Simulation summary

one Sc atom on a free-standing 1H-WSe2 monolayer with an Se tetravacancy, two adjacent sites vacant in both the top and bottom faces, at the site where it adsorbs by r²SCAN+rVV10 → Bader charge of Sc 1.46 e, Hirshfeld moment of Sc 0.06 μB, net spin moment 1 μB, shortest Sc-W distance 2.69 Å, shortest Sc-Se distance 2.70 Å
hexagonal tantalum(III) nitride [P-6m2, #187], vacancy-assisted Sc migration, replacing tantalum, with a tantalum-site vacancy as its partner by r2SCAN → Bader charge of Sc (in the lowest state) 1.66 e, magnetic moment of Sc (in the lowest state) 0 μB, relaxation volume (in the lowest state) -3.1 Å³, shortest Sc-N distance (in the lowest state) 2.22 Å, shortest Sc-Ta distance (in the lowest state) 2.83 Å
wurtzite aluminium nitride, Sc–H complex (Sc_Al–H_i), charge -1, atom: Sc with 1 H at 1.83 Å and 4 N at 2.07 to 2.12 Å, part of the defect by r2SCAN → Bader charge of Sc (ground state) 1.83 e
Ru2Al3 [I4/mmm], Sc on Ru's site by r2SCAN → Bader charge of Sc 1.33 e, magnetic moment of Sc 0 μB, relaxation volume 9.6 Å³, shortest Sc-Ru distance 2.65 Å, shortest Sc-Al distance 2.74 Å